{"compound": "tetragonal SnZnHg2S4", "space_group": "P-42m", "method": "r2SCAN+rVV10", "remark": "doubtful: it includes the strain energy of another functional's geometry", "energy relative to the composition-weighted average of SnHg3S4 and SnZn3S4 in their P-43m forms [meV per atom]": -7.295}
{"compound": "orthorhombic Sr3SiO", "space_group": "Imma", "method": "r²SCAN", "a [Å]": 7.107, "unit-cell parameter b [Å]": 10.08, "lattice parameter c [Å]": 7.148}
{"compound": "BaCaAu10", "space_group": "Pmmm", "system": "neutral Au vacancy (site 1 of 5), 24-atom cell", "method": "DFT-LDA", "density of states within about 0.4 eV of the Fermi energy [states/eV per atom]": 0.348}
{"compound": "orthorhombic AgCu5 (010)", "space_group": "Cmmm", "system": "slab thickness = 21.9 Å", "method": "GGA-PBEsol", "γ_surf [J/m^2]": 1.86}
{"compound": "In2Te", "system": "(110) film, roughly 12 Å in thickness, outermost In sites occupied by Ag", "method": "DFT-LDA", "remark": "doubtful", "electron work function [eV]": 4.59}
{"compound": "YbCd2", "space_group": "P63/mmc", "system": "(10-10) surface, 15.4 Å film", "method": "r²SCAN", "average nearest-neighbor distance ⟨dNN⟩ [Å]": 3.060, "extent of the slab's atomic coordinates along the surface normal [Å]": 14.15, "min. internuclear distance [Å]": 2.880}
{"compound": "orthorhombic Sr3Ga4 (010)", "space_group": "Immm", "system": "slab thickness = 7.1 Å", "method": "PET-OMat-S (machine-learned potential)", "γ_surf [J/m^2]": 0.57}
{"compound": "orthorhombic RuNiAl12", "space_group": "Amm2", "system": "neutral interstitial H (H_i), supercell size: 28 atoms, reference: pure elements", "method": "MS2", "remark": "doubtful: it includes the strain energy of another functional's geometry", "formation energy [eV]": 0.65}
{"compound": "rhombohedral BaMgCu2", "space_group": "R-3m", "method": "r2SCAN+SOC", "formation energy [eV atom⁻¹]": -0.03}
{"compound": "monoclinic CuIn2Sn2 (110)", "space_group": "C2/c", "system": "slab thickness = 11.2 Å", "method": "GGA-PBEsol", "remark": "doubtful", "density of states within about 0.2 eV of the Fermi energy [states/eV per atom]": 0.410}
{"compound": "trigonal SrBeAsH (11-20)", "space_group": "P3m1", "system": "slab thickness = 4.0 Å", "method": "PBEsol+D3(BJ)", "remark": "doubtful: it includes the strain energy of another functional's geometry", "γ_surf [J/m^2]": 1.22}
{"compound": "Fe4Pt5Ni", "space_group": "P4/mmm", "method": "HISS", "remark": "doubtful: the cells may be in different spin or electronic states, so their differences needn't come from the stated change", "magnetization M [Bohr magnetons per atom]": 1.59}
{"compound": "tetragonal Ta10W8CoRu", "space_group": "I4/mmm", "method": "SevenNet-l3i5 (machine-learned potential)", "formation energy [eV atom⁻¹]": -0.16}
{"compound": "cubic ScZrRuCo", "space_group": "F-43m", "method": "BEEF-vdW", "density of states within about 0.2 eV of the Fermi energy [states/eV per atom]": 0.514, "average band velocity magnitude at EF [10⁵ m/s]": 3.414}
{"compound": "cubic yttrium hexaboride", "space_group": "Pm-3m", "system": "Sn dopant on an Y site (SnY), site fraction 1/8", "method": "HSE", "ΔE_sub [eV]": 4.85}
{"compound": "monoclinic Ni3Si4 (001)", "space_group": "C2/m", "system": "slab thickness = 9.0 Å", "method": "r²SCAN", "electron work function [eV]": 4.41}